Calculated properties

Formula; Symmetry; Theory; Remark; Result; lab value
TlIn5S7; P21/m, monoclinic; DFT-r2SCAN; -; "number of 3p electrons per sulfur atom in filled states 4.6; band center ε_3p − E_VBM of occupied S states -2.76 eV"; -
Mg8SnBi2; C2/m, monoclinic; DFT-r2SCAN; -; "interband imaginary permittivity ε″ at 0.5 eV 95; interband imaginary permittivity ε″ at 0.75 eV 55; interband imaginary permittivity ε″ at 1 eV 42; interband imaginary permittivity ε″ at 1.25 eV 37; interband imaginary permittivity ε″ at 1.5 eV 33; interband imaginary permittivity ε″ at 2 eV 29"; -
MgCuSb; P63/mmc, hexagonal; DFT-r2SCAN; -; ΔHf -0.15 eV atom⁻¹; -
Mg2TlIn; R-3m, rhombohedral; DFT-r2SCAN; -; "energy width ΔE of the hyperbolic window 0.00 eV; average interband ε₂ between 800 and 2500 nm 36"; -
Tl4SnS4; P21/c, monoclinic; r²SCAN+rVV10; -; "modulus of rigidity 10.4 GPa; modulus of elasticity in tension 27.4 GPa; Poisson's ratio 0.32; mass per unit volume 6.96 g cm⁻³; incompressibility K 25.1 GPa; universal anisotropy 0.14"; density = 6.91 g/cm³ (monoclinic, calculated from lattice parameters, X-ray)
Fe2B2O5; P1, triclinic; r²SCAN+U; -; electron band mass 3.20 mₑ; -
NdFeSi2; Cmcm, orthorhombic; DFT-r2SCAN; -; "bare plasma frequency ωpl 1.96 eV; Fermi velocity vF (rms) 2.68 ×10⁵ m/s; product of resistivity and mean free path 37.8 ×10⁻¹⁶ Ω m²; lowest plasma frequency ωp 1.89 eV; Drude plasma energy (maximum over directions) 2.04 eV; electrical resistivity times electron mean free path (ρ·λ) for transport along the best axis 35.5 ×10⁻¹⁶ Ω m²"; -
Ag2RuF6; P42/mnm; r²SCAN shifted to the HSE06 gap; -; "calculated excess of the optical onset over the energy gap 0.88 eV; energy at which direct absorption first reaches 10 per micrometre 3.19 eV; direct absorption coefficient at 589 nm 0.00 per μm; photovoltaic efficiency limit of a 0.5 μm film from direct optical transitions 4.3 %"; -
ZrPd8Bi2; P-1, triclinic; DFT-r2SCAN; -; calculated energy band gap 0.00 eV; -
Ca3NiCu; P21/m, monoclinic; DFT-r2SCAN; -; "NN Ni–Ni separation 2.28 Å; shortest Ca–Ni bond length 2.86 Å; shortest Ca–Cu bond length 3.01 Å"; -
PrCdTl; P63/mmc; DFT-r2SCAN; 4f levels left out; calculated electronic band gap Eg with SOC included 0.00 eV; -
YNbSn; P4/nmm, tetragonal; DFT-r2SCAN; -; "Y-projected spin moment magnitude from a calculation with spin-orbit coupling 0.20 μB; total spin magnetization with SOC 0.61 μB per formula unit"; -
Li2VF6; P42/mnm, tetragonal; r²SCAN+U; -; "me* (DOS) 13 mₑ; effective density of states at the conduction band edge at 300 K 1.2e+21 cm⁻³; energy separation to the next conduction band of the same spin 0.00 eV; ΔE from CBM to opposite-spin CBM 0.79 eV; hole DOS effective mass 22 mₑ; Nv at 300 K 2.5e+21 cm⁻³"; -
ordered Hf0.25Ti0.75O2; P-1, triclinic; DFT-HSE06; -; "calculated direct gap Eg^dir 4.18 eV; calculated electronic band gap Eg with SOC included 4.06 eV; calculated minimum direct band gap with spin-orbit coupling 4.18 eV"; -
K2Sb2Te3Se; P1; r²SCAN+rVV10; -; "EFG Vzz (Se) 30.2 ×10²¹ V/m²; ηQ(Se) 0.70"; -
Sr2Pd2Pt; C2/c, monoclinic; DFT-r2SCAN; -; "number of 4d electrons per palladium atom in filled states 9.6; barycentre of the filled part of the Pd 4d band referenced to the Fermi energy -2.60 eV; number of 5d electrons per platinum atom in filled states 9.4; barycentre of the filled part of the Pt 5d band referenced to the Fermi energy -2.47 eV"; -